Computed values

r²SCAN+rVV10 with HSE06 band edges predicts that a fcc Al (110) contact to orthorhombic Ag2GeS3 (100) (remark: this method failed a lab check: a barrier's change between two metals on one substrate) has an n-type Schottky barrier height of 0.375 eV and a p-type Schottky barrier height of 1.25 eV.

r²SCAN+rVV10 with HSE06 band edges predicts that a fcc Pt (111) contact to cubic antiperovskite Ca3PN (100), coincidence cell 3 (remark: this method failed a lab check: a barrier's change between two metals on one substrate) has an n-type Schottky barrier height of 1.61 eV and a p-type Schottky barrier height of 0.00365 eV.

r²SCAN with HSE06 band edges predicts that an Er3Si5 contact to ZnTe (110) (remark: this method failed a lab check: a barrier's change between two contacts on one III–V crystal; this method failed a lab check: a barrier's change between two nitrides or other such compounds on Si or Ge; 4f levels left out) has an n-type Schottky barrier height of 0.789 eV and a p-type Schottky barrier height of 1.17 eV.

r²SCAN+rVV10 with HSE06 band edges predicts that a tetragonal MoO2 (100) contact to monoclinic Sc2Si2O7 (110) (remark: this method failed a lab check: a barrier's change between two metals on one substrate) has an n-type Schottky barrier height of 2.82 eV and a p-type Schottky barrier height of 3.57 eV.

r²SCAN+rVV10 with HSE06 band edges gives an Al3Sc (111) coating on wurtzite-structured BeO (10−10) an n-type Schottky barrier height of 4.70 eV.

r²SCAN+rVV10 with HSE06 band edges predicts that an Ir (111) coating on Ca-terminated orthorhombic perovskite-structured CaSnO3 (010) has an n-type Schottky barrier height of 0.884 eV.

r²SCAN+rVV10 with HSE06 band edges predicts that a cubic LaS (100) contact to orthorhombic Sb2S3 (100) (remark: this method failed a lab check: a barrier's change between two metals on one substrate) has an n-type Schottky barrier height of 0.553 eV and a p-type Schottky barrier height of 1.23 eV.

r²SCAN+rVV10 with HSE06 band edges predicts that a hexagonal Ti5Si3 (10-11) contact to tetragonal Ca3BN3 (100) (remark: this method failed a lab check: a barrier's change between two metals on one substrate) has an n-type Schottky barrier height of 0.172 eV and a p-type Schottky barrier height of 1.12 eV.

r²SCAN+rVV10 with HSE06 band edges predicts that C2/c Cu6Sn5(001) on C2/c Y2SiO5(20-1) (remark: this method failed a lab check: a barrier's change between two metals on one substrate) has an n-type Schottky barrier height of 2.75 eV and a p-type Schottky barrier height of 3.81 eV.

r²SCAN+rVV10 with HSE06 band edges predicts that a delafossite PtCoO2 (01-12) contact to cubic ZnGa2O4 (100), coincidence cell 2 (remark: this method failed a lab check: a barrier's change between two metals on one substrate) has an n-type Schottky barrier height of 0.286 eV and a p-type Schottky barrier height of 4.13 eV.

r²SCAN with HSE06 band edges predicts that Pt on Ga2AsSb(110) (remark: this method failed a lab check: a barrier's change between two contacts on one III–V crystal; this method failed a lab check: a barrier's change between two nitrides or other such compounds on Si or Ge) has an n-type Schottky barrier height of 0.165 eV and a p-type Schottky barrier height of 0.247 eV.

r²SCAN+rVV10 with HSE06 band edges gives Pnma NiSi(001) on Cmc21 Bi2GeO5(110) (remark: this method failed a lab check: a barrier's change between two metals on one substrate) an n-type Schottky barrier height of 0.655 eV and a p-type Schottky barrier height of 2.88 eV.

r²SCAN+rVV10 with HSE06 band edges gives a Sn (100) coating on ZrO2 (001) (tetragonal zirconia type) an n-type Schottky barrier height of 1.26 eV.

r²SCAN with HSE06 band edges predicts that a PdSi contact to InAlAs2 (001) (remark: this method failed a lab check: a barrier's change between two contacts on one III–V crystal; this method failed a lab check: a barrier's change between two nitrides or other such compounds on Si or Ge) has an n-type Schottky barrier height of 0.713 eV and a p-type Schottky barrier height of 0.647 eV.

r²SCAN+rVV10 with HSE06 band edges predicts that a tetragonal FePd (001) contact to palmierite-type Ba3P2O8 (01-15) (remark: this method failed a lab check: a barrier's change between two metals on one substrate) has an n-type Schottky barrier height of 2.19 eV and a p-type Schottky barrier height of 4.86 eV.

r²SCAN+rVV10 with HSE06 band edges gives a hexagonal Be (0001) contact to hexagonal BN (0001) (remark: this method failed a lab check: a barrier's change between two metals on one substrate) an n-type Schottky barrier height of 3.85 eV and a p-type Schottky barrier height of 1.67 eV.

r²SCAN+rVV10 with HSE06 band edges predicts that a CsCl-type HoHg (111) contact to hexagonal BeO (10-10) (remark: this method failed a lab check: a barrier's change between two metals on one substrate; 4f levels left out) has an n-type Schottky barrier height of 4.18 eV and a p-type Schottky barrier height of 5.41 eV.

r²SCAN+rVV10 with HSE06 band edges predicts that a fcc Cu (111) contact to rhombohedral KBrO3 (11-20), coincidence cell 2 (remark: this method failed a lab check: a barrier's change between two metals on one substrate) has an n-type Schottky barrier height of 2.07 eV and a p-type Schottky barrier height of 2.71 eV.

r²SCAN+rVV10 with HSE06 band edges gives a Pd (111) coating on Sn-terminated orthorhombic perovskite-structured CaSnO3 (010) an n-type Schottky barrier height of 1.93 eV.

r²SCAN+rVV10 with HSE06 band edges predicts that an Au (111) coating on rock salt-structured SrO (001) has an n-type Schottky barrier height of 3.16 eV.

r²SCAN+rVV10 with HSE06 band edges gives a hexagonal Cr2AlC (0001) contact to cubic BAs (110) (remark: this method failed a lab check: a barrier's change between two metals on one substrate) an n-type Schottky barrier height of 1.34 eV and a p-type Schottky barrier height of 0.410 eV.

r²SCAN+rVV10 with HSE06 band edges predicts that a tetragonal Ta3B2 (100) contact to PbFCl-type NdOCl (001) (remark: this method failed a lab check: a barrier's change between two metals on one substrate; 4f levels left out) has an n-type Schottky barrier height of 1.56 eV and a p-type Schottky barrier height of 4.38 eV.

r²SCAN with HSE06 band edges predicts that a Ru contact to BP (110) (remark: this method failed a lab check: a barrier's change between two contacts on one III–V crystal; this method failed a lab check: a barrier's change between two nitrides or other such compounds on Si or Ge) has an n-type Schottky barrier height of 1.22 eV and a p-type Schottky barrier height of 0.724 eV.

r²SCAN+rVV10 with HSE06 band edges gives a Pb (111) coating on calcite-structured MgCO3 (10−14) an n-type Schottky barrier height of 2.49 eV.